Simulation summary

When elpasolite Cs₂LiYCl₆ (Fm3̄m) (-2.4% uniaxial deformation along [001]) is calculated with DFT (PBE), the ρ is 3.205 g cm⁻³, the average distance from each atom to its closest neighbor is 2.830 Å, the shortest center-to-vertex distance in the Cl coordination polyhedron is 2.541 Å, the distance from chlorine to the furthest atom in its first coordination sphere is 2.713 Å and the average lateral strain is 1.000 %. As measured, unstrained Cs2LiYCl6 (Fm-3m) has a density of 3.31 g/cm³.
We ran SevenNet-l3i5 (machine-learned potential) on YF₃ (Fm3̄m) and found that its enthalpy of formation is -3.82 eV/atom. As measured, YF3 (Pnma) has a formation enthalpy of -1718.8 kJ/mol (298 K).
We ran DFT (PBE) on shandite Co₃InSnS₂ (remark: doubtful: it includes the strain energy of another functional's geometry) and found that its enthalpy of formation is -0.27 eV/atom.
When BBiO₄ (I4̄) is calculated with PET-OMat-S (machine-learned potential), the single-crystal elastic constant C44 is 21.29 GPa, the νH is 0.252, the aggregate compressional wave velocity VP is 2.968 km s⁻¹, the speed of sound (shear waves, polycrystal) is 1.709 km s⁻¹ and the elastic-constant Debye temperature TD is 230.8 K.